Within LAK on r2SCAN geometries, an O atom (bonded to 2 Ga and 1 Zn; 3.11 Å from the defect) at an O vacancy (charge 0; the missing O was bonded to 1 Ga and 3 Zn; nearest metals Ga at 1.6 Å, Zn at 1.8 Å, Zn at 1.8 Å, Zn at 3.1 Å and Ga at 3.4 Å) in amorphous InGaZnO4 generated with a cooling rate of 3 K/ps (remark: such values missed their lab check; a learned potential made the glass; the sign means little, as η is near 1) is found to have an oxygen-17 quadrupolar coupling C_Q of 4.84 MHz.

Within transition-state theory on ωB97M-V//r2SCAN+rVV10, the reaction O-H* + Hf(NMe2)4 → O-Hf(NMe2)3* + HNMe2 (Hf(NMe2)4 = tetrakis(dimethylamido)hafnium) at a full inhibitor layer of 1,2,4-triazole (bound by triazole + OH* → C2H2N3* + H2O; 3.4 per nm²) on a-SiO2 (4.1 OH/nm²) (1.45 nm² cell, gas at 10 Pa) (remark: not checked against measurements; a higher saddle may lie on the way; an unconfirmed saddle; one patch of a glass that a learned potential made; the slab has a lower form; with estimated vibrations) is found to have a log10 of the first-order rate constant for reaction of the adsorbed species, in s⁻¹, at 250 °C of 4.6.